Simulation summary

Co5NiAl6 (P2/m) by DFT (r2SCAN) -> cell length a 6.346 Å, cell parameter along the b axis 2.825 Å, lattice parameter c 8.015 Å